Calculated properties

substitutional Co on Al sites at the Σ3 (111)[11̄0] STGB in CsCl-structured NiAl, solute concentration per unit boundary area: 3.52 nm⁻²
functional: PBEsol + Landauer transport
remark: the same calculation in r2SCAN missed its lab check on pure metals' clean boundaries; what a magnetic solute adds depends strongly on the functional; may not be converged
Δγ_GB (specific resistance change from the clean GB): 0.534 fΩ m²
specific resistance: 1.21 fΩ m²
1 − T̄ (T̄ = mean electron transmission probability): 56.8 %
Landauer–Büttiker conductance per unit area: 0.4682 ×10¹⁵ S/m²

P-decorated Σ7(321)/[1̄11] STGB in bcc-Mo, taking the place of molybdenum atoms, 5.38 solute atoms per square nanometre
functional: LAK + Landauer transport
remark: the same calculation in r2SCAN missed its lab check on pure metals' clean boundaries; the solute changed the boundary's structure; may not be converged
Δγ_GB (specific resistance change from the clean GB): 0.379 fΩ m²
specific resistance: 1.18 fΩ m²
1 − T̄ (T̄ = mean electron transmission probability): 57.5 %
Landauer–Büttiker conductance per unit area: 0.4870 ×10¹⁵ S/m²

B-doped Σ7 (321)[1̄11] symmetric tilt grain boundary of fcc Ir, interstitial solute, N/A = 3.62 nm⁻²
functional: PBEsol + Landauer transport
remark: the same calculation in r2SCAN missed its lab check on pure metals' clean boundaries; may not be converged
Δγ_GB (specific resistance change from the clean GB): -0.112 fΩ m²
specific resistance: 0.611 fΩ m²
1 − T̄ (T̄ = mean electron transmission probability): 55.2 %
Landauer–Büttiker conductance per unit area: 0.9035 ×10¹⁵ S/m²

Cu-doped Σ7 (321)[1̄11] symmetric tilt grain boundary of fcc Rh, taking the place of rhodium atoms, 1.23 solute atoms per square nanometre
functional: LAK + Landauer transport
remark: the same calculation in r2SCAN missed its lab check on pure metals' clean boundaries; may not be converged
Δγ_GB (specific resistance change from the clean GB): -0.016 fΩ m²
specific resistance: 0.479 fΩ m²
1 − T̄ (T̄ = mean electron transmission probability): 52.7 %
Landauer–Büttiker conductance per unit area: 1.101 ×10¹⁵ S/m²

Ti at the Σ3 (111)[1-10] symmetric tilt grain boundary (coherent twin) in fcc Cu, substituting for Cu, 1.51 solute atoms per nm²
functional: r2SCAN + Landauer transport
remark: this method missed its lab check on pure metals' clean boundaries; the solute hardly binds there; the solute's site lies off the boundary plane; may not be converged
Δγ_GB (specific resistance change from the clean GB): 0.251 fΩ m²
specific resistance: 0.276 fΩ m²
1 − T̄ (T̄ = mean electron transmission probability): 23.6 %
Landauer–Büttiker conductance per unit area: 0.8532 ×10¹⁵ S/m²

interstitial C solute at the asymmetric Σ17 grain boundary in fluorite-phase CoSi₂ with boundary planes (1 5̄ 5) and (7̄ 1̄ 1) and misorientation angle 61.9°, position 56 in the MLIP stability order of 107 sites (most stable = 1), coverage of 0.99 solute atoms per nm²
functional: LAK + Landauer transport
remark: the same calculation in r2SCAN missed its lab check on pure metals' clean boundaries; may depend on the cell's size; may not be converged
Δγ_GB (specific resistance change from the clean GB): 0.1 fΩ m²
specific resistance: 3.19 fΩ m²
mean electron reflection probability for incidence from the (1 5̄ 5) grain: 71.8 %
mean electron reflection probability for incidence from the (7̄ 1̄ 1) grain: 71.4 %
Landauer–Büttiker conductance per unit area: 0.2244 ×10¹⁵ S/m²

substitutional Ni on Ru sites at the Σ3 (111)[11̄0] STGB in CsCl-structured RuAl, solute concentration per unit boundary area: 1.62 nm⁻²
functional: r2SCAN + Landauer transport
remark: this method missed its lab check on pure metals' clean boundaries; the solute hardly binds there; the solute's site lies off the boundary plane; may not be converged
Δγ_GB (specific resistance change from the clean GB): -0.18 fΩ m²
specific resistance: 1.33 fΩ m²
1 − T̄ (T̄ = mean electron transmission probability): 64.8 %
Landauer–Büttiker conductance per unit area: 0.4883 ×10¹⁵ S/m²

S substituting for Al at the Σ11 (113)[1-10] symmetric tilt grain boundary in L12 Al3Sc, 0.9 solute atoms per nm²
functional: PBEsol + Landauer transport
remark: the same calculation in r2SCAN missed its lab check on pure metals' clean boundaries; may not be converged
Δγ_GB (specific resistance change from the clean GB): 0.050 fΩ m²
specific resistance: 1.77 fΩ m²
1 − T̄ (T̄ = mean electron transmission probability): 50.4 %
Landauer–Büttiker conductance per unit area: 0.2853 ×10¹⁵ S/m²

interstitial F at the (131) twin boundary in C54 TiSi2, 1.37 solute atoms per nm², with a the shortest axis and c the longest
functional: LAK + Landauer transport
remark: the same calculation in r2SCAN missed its lab check on pure metals' clean boundaries; may not be converged
Δγ_GB (specific resistance change from the clean GB): -0.050 fΩ m²
specific resistance: 1.86 fΩ m²
1 − T̄ (T̄ = mean electron transmission probability): 53.8 %
Landauer–Büttiker conductance per unit area: 0.2901 ×10¹⁵ S/m²

O at the asymmetric 31° grain boundary (-5 -3 4)/(-3 2 1) in θ-CuAl2, lowest-energy solute arrangement identified, 5.44 per nm²
functional: LAK + Landauer transport
remark: the same calculation in r2SCAN missed its lab check on pure metals' clean boundaries; the solute changed the boundary's structure
Δγ_GB (specific resistance change from the clean GB): 0.496 fΩ m²
specific resistance: 1.53 fΩ m²
mean electron reflection probability for incidence from the (5̄ 3̄ 4) grain: 59.3 %
mean electron reflection probability for incidence from the (3̄ 2 1) grain: 58.1 %
Landauer–Büttiker conductance per unit area: 0.3836 ×10¹⁵ S/m²

C at the Σ9 symmetric tilt GB in bcc W with boundary plane (114) and tilt axis [11̄0], interstitial solute, N/A = 2.35 nm⁻²
functional: LAK + Landauer transport
remark: the same calculation in r2SCAN missed its lab check on pure metals' clean boundaries; the functionals differ widely on the added resistance; may not be converged
Δγ_GB (specific resistance change from the clean GB): 0.080 fΩ m²
specific resistance: 1.63 fΩ m²
1 − T̄ (T̄ = mean electron transmission probability): 55.5 %
Landauer–Büttiker conductance per unit area: 0.3413 ×10¹⁵ S/m²

O guest atom in an interstitial hole of the asymmetric 64° (8 9̄ 1 12)/(3 2 5̄ 1̄8) grain boundary of A3 (hcp) Ru, position 116 in the MLIP stability order of 159 sites (most stable = 1), coverage of 0.8 solute atoms per nm²
functional: PBEsol + Landauer transport
remark: the same calculation in r2SCAN missed its lab check on pure metals' clean boundaries
Δγ_GB (specific resistance change from the clean GB): 0.071 fΩ m²
specific resistance: 0.762 fΩ m²
mean electron reflection probability for incidence from the (8 9̄ 1 12) grain: 55.8 %
mean electron reflection probability for incidence from the (3 2 5̄ 1̄8) grain: 57.6 %
Landauer–Büttiker conductance per unit area: 0.7437 ×10¹⁵ S/m²

(110) twin boundary in MnP-type NiSi with interstitial carbon, solute concentration per unit boundary area: 2.94 nm⁻²
functional: PBEsol + Landauer transport
remark: the same calculation in r2SCAN missed its lab check on pure metals' clean boundaries
Δγ_GB (specific resistance change from the clean GB): 1.13 fΩ m²
specific resistance: 2.27 fΩ m²
1 − T̄ (T̄ = mean electron transmission probability): 58.3 %
Landauer–Büttiker conductance per unit area: 0.2568 ×10¹⁵ S/m²